* SiH/PdSe2 heterobilayer: r2SCAN+rVV10 interlayer adhesion energy 8.67 meV Å⁻², interlayer distance 2.584 Å, interfacial dipole shift -0.043 eV
* hexagonal WN(10-10)/orthorhombic YAlO3(100) junction: r2SCAN+rVV10 (remark: this method failed a lab check: work of separation) work of separation (WoS) 1.59 J/m2
* R-3c Al6Ge5(10-11) on P-3m1 ZrS2(0001): r2SCAN+rVV10 with HSE06 band edges valence band discontinuity ΔE_v (positive if higher in the film) 0.90 eV, conduction band discontinuity ΔE_c (positive if higher in the film) 0.03 eV
* cubic BaF2(110)/cubic FeSi(110) heterointerface: r2SCAN+rVV10 with HSE06 band edges valence band discontinuity ΔE_v (positive if higher in the film) -4.99 eV, conduction band discontinuity ΔE_c (positive if higher in the film) 2.39 eV
* cubic K2O(110)/rhombohedral MgPSe3(0001) junction: r2SCAN+rVV10 work of separation (WoS) 0.69 J/m2, shortest nearest-neighbor distance across the interface 1.53 Å, interface dipole (ID) -2.21 eV
* cubic CdS(100)/orthorhombic PbZrO3(001) junction: r2SCAN+rVV10 work of separation (WoS) 1.02 J/m2, shortest nearest-neighbor distance across the interface 2.18 Å, interface dipole (ID) -0.02 eV
* Pd3Co on an a-SiO2 substrate: DFT-r2SCAN (remark: a learned potential made the glass) effective work function 4.634 eV, work function of the separated electrode 4.853 eV, work per unit area to separate the interface without relaxation 0.348 J/m2
* SnTi on an a-HfSiO4 substrate: DFT-r2SCAN (remark: a learned potential made the glass) work function of the separated electrode 4.235 eV, work per unit area to separate the interface without relaxation 0.636 J/m2
* Zr2Rh/GaAs(001): DFT-r2SCAN interface energy E_int -0.44 J/m2
* Hf3Ni on an a-SiO2 substrate: DFT-r2SCAN (remark: a learned potential made the glass) effective work function 3.659 eV, work function of the separated electrode 3.488 eV, work per unit area to separate the interface without relaxation 3.098 J/m2
* hexagonal GaN(10-10)/rhombohedral B(01-12) heterointerface: r2SCAN+rVV10 with HSE06 band edges valence band discontinuity ΔE_v (positive if higher in the film) -1.80 eV, conduction band discontinuity ΔE_c (positive if higher in the film) -0.66 eV
* In0.5Al0.375Ga0.125As–InxAl1−xP (x = 0.9375) heterointerface, (110) orientation, at the in-plane lattice constant of In0.9375Al0.0625P: HSE06 + spin-orbit coupling conduction band discontinuity ΔE_c (positive if higher in the second layer) 0.004 eV, valence band discontinuity ΔE_v (positive if higher in the first layer) 0.299 eV, calculated energy gap of the first layer 1.222 eV, calculated energy gap of the second layer 1.525 eV
* cubic TiCoSb(110)/cubic KCl(100) heterointerface: r2SCAN+rVV10 with HSE06 band edges valence band discontinuity ΔE_v (positive if higher in the film) 4.88 eV, conduction band discontinuity ΔE_c (positive if higher in the film) -0.31 eV
* BiScxLu1−xO3 (x = 0.25)–SrHfxSn1−xO3 (x = 0.25) heterointerface, (001) orientation, at the in-plane lattice constant of SrHf0.25Sn0.75O3: a dielectric-dependent hybrid + spin-orbit coupling valence band discontinuity ΔE_v (positive if higher in the first layer) 1.445 eV, calculated energy gap of the first layer 3.557 eV, calculated energy gap of the second layer 5.275 eV
* amorphous SiO2/largely crystalline HfO2 with an oxide layer of 75% Ce and 25% Lu: DFT-r2SCAN (remark: a learned potential made the glass) Vth change -0.427 V, added thickness 2.874 Å, ΔE per cation vs. crystalline oxide 0.456 eV
* hexagonal Tc(10-11)/orthorhombic BaCu4S3(010) junction: r2SCAN+rVV10 (remark: this method failed a lab check: work of separation) work of separation (WoS) 1.84 J/m2
* rhombohedral Pt2Te3(0001)/cubic Si(111) contact: r2SCAN+rVV10 with HSE06 band edges (remark: this method failed a lab check: a barrier's change between two metals on one substrate) φ_Bn 0.52 eV, φ_Bp 0.59 eV
* LaGaO3–SrHfxGe1−xO3 (x = 0.25) heterointerface, (001) orientation, at the in-plane lattice constant of SrHf0.25Ge0.75O3: a dielectric-dependent hybrid + spin-orbit coupling (remark: this method failed a lab check: barrier for electrons) conduction band discontinuity ΔE_c (positive if higher in the second layer) -1.238 eV
* VB/β-Ga2O3(010): r2SCAN with HSE06 band edges (remark: this method failed its lab check) φ_Bn 0.44 eV, φ_Bp 3.75 eV
* F-43m TiPtSn(110) on F-43m InP(110): r2SCAN+rVV10 with HSE06 band edges valence band discontinuity ΔE_v (positive if higher in the film) 1.19 eV, conduction band discontinuity ΔE_c (positive if higher in the film) 1.01 eV
* cubic LaCd(110)/trigonal CdAs2O6(10-11) junction: r2SCAN+rVV10 (remark: this method failed a lab check: work of separation) work of separation (WoS) 3.89 J/m2
* film of CuPd(110) on tetragonal zirconia-structured HfO2(101): r2SCAN+rVV10 (remark: this method failed a lab check: a work of adhesion's change between two substrates) interfacial cleavage energy 1.26 J/m2, interfacial work of adhesion (bounded above by 2γ of the metal) 1.26 J/m2, equilibrium contact angle 111 °
* cubic ZrRu(111)/tetragonal MoSi2(110) junction: r2SCAN+rVV10 work of separation (WoS) 4.74 J/m2, shortest nearest-neighbor distance across the interface 2.35 Å, contact potential difference Φ(film) − Φ(substrate) -0.10 eV
* tetragonal Zr3GeO8(101)/hexagonal Ti(0001) junction: r2SCAN+rVV10 (remark: this method missed its lab check) out-of-plane ε_∞ of the film 4.88
* TaS2 contact to single-layer MoSi2N4: r2SCAN+rVV10 energy per unit area to separate the interface into unrelaxed slabs 0.322 J/m2, interlayer distance 3.297 Å, contact work function 6.135 eV, shift of the vacuum level caused by the 2D overlayer -0.682 eV
* tetragonal TiAl(101)/cubic BeS(110) contact: r2SCAN+rVV10 with HSE06 band edges (remark: this method failed a lab check: a barrier's change between two metals on one substrate) φ_Bn 1.08 eV, φ_Bp 3.00 eV
* amorphous Y0.8B0.2O1.5 on GaN: r2SCAN with hybrid band edges (remark: a learned potential made the glass; this method failed a lab check: barrier for electrons) conduction band discontinuity ΔE_c (positive if higher in the insulator) 1.708 eV
* TaSi2/Si(110), with interfacial As: DFT-r2SCAN interface energy E_int 1.47 J/m2
* hexagonal LaGa2(10-11)/hexagonal TaSi2(0001) junction: r2SCAN+rVV10 work of separation (WoS) 2.47 J/m2, shortest nearest-neighbor distance across the interface 2.46 Å, contact potential difference Φ(film) − Φ(substrate) -0.58 eV
* cubic LiGa(100)/orthorhombic PbBr2(100) junction: r2SCAN+rVV10 shortest nearest-neighbor distance across the interface 2.46 Å, interface dipole (ID) -1.04 eV
* orthorhombic Cu3Sn(100)/cubic Cr3Si(111) junction: r2SCAN+rVV10 work of separation (WoS) 3.33 J/m2, shortest nearest-neighbor distance across the interface 2.41 Å, contact potential difference Φ(film) − Φ(substrate) 0.54 eV
* cubic YPtSb(110)/orthorhombic Sb2S3(100) junction: r2SCAN+rVV10 work of separation (WoS) 1.06 J/m2, shortest nearest-neighbor distance across the interface 2.38 Å, interface dipole (ID) -0.78 eV